CCSD(T)//ωB97X-D3(BJ) predicts that gaseous CFI (name: fluoroiodomethylene) (remark: not checked against measurements) has a vertical electron affinity EA_v of 1.06 eV, an EA_ad of 1.54 eV and an anion VDE of 1.95 eV.

PBE0-D3(BJ)//ωB97X-D3(BJ) predicts that gaseous TaI3 (name: tantalum triiodide) (remark: not checked against measurements; a ground state's spin is unsure; probably a little low, as the bonds to iodine come out too short) has a vertical electron affinity EA_v of 1.77 eV.

r2SCAN-D4//ωB97X-D3(BJ) gives gaseous SnH2I (name: dihydridoiodotin) (remark: not checked against measurements; probably a little low, as the bonds to iodine come out too short) a vertical electron affinity EA_v of 1.83 eV and an anion VDE of 2.91 eV.

PBE0-D3(BJ)//ωB97X-D3(BJ) gives gaseous HfI3 (name: hafnium triiodide) (remark: not checked against measurements; probably a little low, as the bonds to iodine come out too short) a vertical electron affinity EA_v of 1.23 eV.

ωB97M-V//ωB97X-D3(BJ) predicts that gaseous SrI2 (name: strontium diiodide) (remark: not checked against measurements; probably a little low, as the bonds to iodine come out too short) has a vertical electron affinity EA_v of 0.94 eV and an anion VDE of 1.26 eV.

B2GP-PLYP-D3(BJ)//ωB97X-D3(BJ) predicts that gaseous ZrHCl (name: chlorohydridozirconium) (remark: not checked against measurements; spin-contaminated) has a vertical electron affinity EA_v of 0.83 eV.

ωB97M-V//ωB97X-D3(BJ) predicts that gaseous Rh(CO)(CNMe) (name: carbonyl(methyl isocyanide)rhodium) (remark: not checked against measurements; unsure, as CCSD(T) disagrees) has a vertical electron affinity EA_v of 0.40 eV, an EA_ad of 1.02 eV and an anion VDE of 2.03 eV.

ωB97M-V//ωB97X-D3(BJ) gives gaseous Co(SiH3) (name: (silyl)cobalt) (remark: not checked against measurements; the double hybrid and the other functionals disagree) a vertical electron affinity EA_v of 0.65 eV.

PBE0-D3(BJ)//ωB97X-D3(BJ) predicts that gaseous AlI (name: aluminium monoiodide) (remark: not checked against measurements) has a vertical electron affinity EA_v of 0.43 eV, an EA_ad of 0.59 eV and an anion VDE of 0.63 eV.

PBE0-D3(BJ)//ωB97X-D3(BJ) gives gaseous BaI (name: barium monoiodide) (remark: not checked against measurements; the neutral has a lower form; probably a little low, as the bonds to iodine come out too short) a vertical electron affinity EA_v of 0.93 eV.

CCSD(T)//ωB97X-D3(BJ) gives gaseous SiHF (name: fluorosilylene) (remark: not checked against measurements) a vertical electron affinity EA_v of 0.59 eV and an anion VDE of 0.76 eV.

B2GP-PLYP-D3(BJ)//ωB97X-D3(BJ) predicts that gaseous B2Br4 (name: diboron tetrabromide) (remark: not checked against measurements) has a vertical electron affinity EA_v of 0.62 eV, an EA_ad of 2.03 eV and an anion VDE of 2.45 eV.

CCSD(T)//ωB97X-D3(BJ) predicts that gaseous RhO(OH) (name: hydroxooxorhodium) (remark: not checked against measurements) has a vertical electron affinity EA_v of 2.08 eV, an EA_ad of 2.24 eV and an anion VDE of 2.67 eV.

ωB97M-V//ωB97X-D3(BJ) predicts that gaseous MnH(CO)3 (name: tricarbonylhydridomanganese) (remark: not checked against measurements; a ground state's spin is unsure; spin-contaminated) has a vertical electron affinity EA_v of 1.10 eV and an EA_ad of 1.46 eV.

B2GP-PLYP-D3(BJ)//ωB97X-D3(BJ) predicts that gaseous ZrEt (name: ethylzirconium) (remark: not checked against measurements; a ground state's spin is unsure; spin-contaminated) has a vertical electron affinity EA_v of 0.48 eV and an EA_ad of 0.56 eV.

CCSD(T)//ωB97X-D3(BJ) predicts that gaseous CrO2(NH2)2 (name: diamidodioxochromium) (remark: not checked against measurements; a large triples correction; a structure keeps a stray imaginary mode) has a vertical electron affinity EA_v of 0.88 eV and an EA_ad of 1.87 eV.

PBE0-D3(BJ)//ωB97X-D3(BJ) predicts that gaseous WCp(CO)(NO) (name: carbonyl(cyclopentadienyl)(nitrosyl)tungsten) (remark: not checked against measurements; a ground state's spin is unsure) has a vertical electron affinity EA_v of 1.37 eV and an EA_ad of 1.61 eV.

PBE0-D3(BJ)//ωB97X-D3(BJ) gives gaseous IrI(CO)2 (name: dicarbonyliodoiridium) (remark: not checked against measurements; probably a little low, as the bonds to iodine come out too short) a vertical electron affinity EA_v of 1.80 eV and an anion VDE of 2.67 eV.

B2GP-PLYP-D3(BJ)//ωB97X-D3(BJ) gives gaseous CuCl2 (name: copper dichloride) (remark: not checked against measurements; the double hybrid and the other functionals disagree) a vertical electron affinity EA_v of 4.89 eV, an EA_ad of 4.92 eV and an anion VDE of 5.06 eV.

ωB97M-V//ωB97X-D3(BJ) predicts that gaseous GaI2 (name: gallium diiodide) (remark: not checked against measurements; probably a little low, as the bonds to iodine come out too short) has a vertical electron affinity EA_v of 2.47 eV and an anion VDE of 3.52 eV.

CCSD(T)//ωB97X-D3(BJ) gives gaseous AsI3 (name: arsenic triiodide) (remark: not checked against measurements; probably a little low, as the bonds to iodine come out too short) a vertical electron affinity EA_v of 1.19 eV and an anion VDE of 3.16 eV.

CCSD(T)//ωB97X-D3(BJ) gives gaseous Fe(PF3) (name: (trifluorophosphine)iron) (remark: not checked against measurements; a ground state's spin is unsure; spin-contaminated) a vertical electron affinity EA_v of 1.15 eV and an EA_ad of 1.39 eV.

B2GP-PLYP-D3(BJ)//ωB97X-D3(BJ) predicts that gaseous MnCl(CO)3 (name: tricarbonylchloromanganese) (remark: not checked against measurements; spin-contaminated) has a vertical electron affinity EA_v of 1.07 eV and an EA_ad of 1.34 eV.

ωB97M-V//ωB97X-D3(BJ) predicts that gaseous IF7 (name: iodine heptafluoride) (remark: not checked against measurements; unsure, as CCSD(T) disagrees) has a vertical electron affinity EA_v of 3.60 eV, an EA_ad of 4.85 eV and an anion VDE of 5.66 eV.

CCSD(T)//ωB97X-D3(BJ) predicts that gaseous MoH (name: molybdenum monohydride) (remark: not checked against measurements; spin-contaminated) has a vertical electron affinity EA_v of 0.56 eV.

B2GP-PLYP-D3(BJ)//ωB97X-D3(BJ) gives gaseous TaBr (name: tantalum monobromide) (remark: not checked against measurements; a ground state's spin is unsure; spin-contaminated; not a one-electron transition, so may not be a spectrum's first strong band) a vertical electron affinity EA_v of 1.16 eV.

B2GP-PLYP-D3(BJ)//ωB97X-D3(BJ) gives gaseous TiClBr (name: bromochlorotitanium) (remark: not checked against measurements; spin-contaminated) a vertical electron affinity EA_v of 1.19 eV.

B2GP-PLYP-D3(BJ)//ωB97X-D3(BJ) gives gaseous RhOCl2 (name: dichlorooxorhodium) (remark: not checked against measurements; spin-contaminated) a vertical electron affinity EA_v of 2.63 eV and an anion VDE of 4.66 eV.

ωB97M-V//ωB97X-D3(BJ) gives gaseous Nb(NtBu)(NEt2) (name: (tert-butylimido)(diethylamido)niobium) (remark: not checked against measurements; a ground state's spin is unsure; spin-contaminated) a vertical electron affinity EA_v of 0.63 eV, an EA_ad of 0.80 eV and an anion VDE of 0.88 eV.

ωB97M-V//ωB97X-D3(BJ) gives gaseous SeI2 (name: selenium diiodide) (remark: not checked against measurements; probably a little low, as the bonds to iodine come out too short) a vertical electron affinity EA_v of 1.40 eV.

ωB97M-V//ωB97X-D3(BJ) predicts that gaseous RuOBr4 (name: tetrabromooxoruthenium) (remark: not checked against measurements; unsure, as CCSD(T) disagrees) has a vertical electron affinity EA_v of 3.95 eV and an anion VDE of 4.91 eV.

r2SCAN-D4//ωB97X-D3(BJ) gives gaseous InI3 (name: indium triiodide) (remark: not checked against measurements; probably a little low, as the bonds to iodine come out too short) a vertical electron affinity EA_v of 1.29 eV and an anion VDE of 3.10 eV.